Calculated properties

compound & case & functional & remark & result \\
\hline
Ga2O3 (amorphous) & Ga atom (neighbours O at 1.85, 1.85 and 1.89 Å; H at 1.57 Å; nearest metal Ga at 2.97 Å; 1.57 Å from the defect) at interstitial H (charge -1; as H on metal; nearest metals Ga at 1.6 Å, Ga at 1.8 Å, Ga at 2.8 Å, Ga at 2.8 Å and Ga at 3.0 Å) & r²SCAN & such values missed their lab check; a learned potential made the glass; usually not the lowest form at this charge; includes a lasting rearrangement of the glass; the sign means little, as η is near 1 & quadrupole coupling C_Q of ⁷¹Ga 9.6 MHz; field-gradient asymmetry η 0.98 \\
amorphous indium gallium oxide with an atomic In:Ga ratio of 1:5 & Ga atom (bonded to 5 O and 1 H; to 6 O without the defect; 2.19 Å from the defect) at an O vacancy holding one H (charge -1; as H on metal; the missing O was bonded to 3 Ga; nearest metals Ga at 2.0 Å, Ga at 2.2 Å, Ga at 2.2 Å, Ga at 3.4 Å and In at 3.5 Å) & r²SCAN & such values missed their lab check; a learned potential made the glass; it may ionize in a larger cell; metals trap two of the electrons, and in HSE06 such forms are almost never as stable as charge +1 & quadrupole coupling C_Q of ⁷¹Ga -14.6 MHz; field-gradient asymmetry η 0.64 \\
amorphous gallium zinc oxide with an atomic Ga:Zn ratio of 2:1 & Ga atom (bonded to 4 O and 1 H; to 4 O without the defect; 1.76 Å from the defect) at an O vacancy with one H 2.8 Å away (charge -1; as H on metal; the missing O was bonded to 2 Ga and 1 Zn; the metals nearest to the vacant site are Ga at 1.5 Å, Ga at 1.5 Å, Zn at 2.6 Å, Ga at 3.5 Å and Zn at 3.5 Å) & r²SCAN & such values missed their lab check; a learned potential made the glass; metals trap two of the electrons & quadrupole coupling C_Q of ⁷¹Ga 17.1 MHz; field-gradient asymmetry η 0.30 \\
amorphous In-Ga oxide (In:Ga = 1:2) & Ga atom (neighbours O at 1.89, 1.92, 1.97 and 2.13 Å; H at 1.68 Å; nearest metal Ga at 3.02 Å; 1.68 Å from the defect) at an O vacancy with one H 3.6 Å away (charge -1; as H on metal; the missing O was bonded to 1 In and 2 Ga; the metals nearest to the vacant site are In at 1.5 Å, Ga at 1.7 Å, In at 2.5 Å, Ga at 3.0 Å and Ga at 3.3 Å) & r²SCAN & such values missed their lab check; a learned potential made the glass; metals trap two of the electrons, and in HSE06 such forms are almost never as stable as charge +1 & quadrupole coupling C_Q of ⁷¹Ga -18.2 MHz; field-gradient asymmetry η 0.76 \\
amorphous gallium zinc oxide with an atomic Ga:Zn ratio of 5:1 & Ga atom (bonded to 4 O; 3.90 Å from the defect) at an O vacancy holding one H (charge -1; as H on metal; the missing O was bonded to 3 Ga; nearest metals Ga at 1.5 Å, Ga at 1.5 Å, Ga at 1.8 Å, Ga at 3.3 Å and Ga at 3.5 Å) & LAK on r2SCAN geometries & such values missed their lab check; a learned potential made the glass; metals trap two of the electrons & quadrupole coupling C_Q of ⁷¹Ga -13.0 MHz \\
a-In–Ga–Zn–O with cation ratio In:Ga:Zn = 1:4:1 & Ga atom (bonded to 4 O at 1.80 to 1.87 Å) (the lower in coupling of 2 such), melt-quench model no. 6, without defects & r2SCAN with semicore states & such values missed their lab check; a learned potential made the glass; the sign means little, as η is near 1 & quadrupole coupling C_Q of ⁷¹Ga 17.3 MHz \\
amorphous gallium zinc oxide with an atomic Ga:Zn ratio of 1:1 & Ga atom (bonded to 4 O; 3.81 Å from the defect) at interstitial H (charge -1; as a hydroxyl; nearest metals Zn at 2.4 Å, Zn at 2.4 Å, Zn at 2.5 Å, Zn at 2.6 Å and Ga at 2.7 Å) & r²SCAN & such values missed their lab check; a learned potential made the glass; metals trap two of the electrons; includes a lasting rearrangement of the glass & quadrupole coupling C_Q of ⁷¹Ga 12.6 MHz; field-gradient asymmetry η 0.57 \\
amorphous In-Ga-Zn oxide (In:Ga:Zn = 2:3:1) & Ga atom (bonded to 4 O; 3.94 Å from the defect) at an O vacancy (charge +2; the missing O was bonded to 2 Ga and 1 Zn; nearest metals Ga at 2.0 Å, Zn at 2.1 Å, Zn at 2.7 Å, Ga at 3.2 Å and Ga at 3.2 Å) & r²SCAN & such values missed their lab check; a learned potential made the glass; includes a lasting rearrangement of the glass & quadrupole coupling C_Q of ⁷¹Ga 15.6 MHz; field-gradient asymmetry η 0.57 \\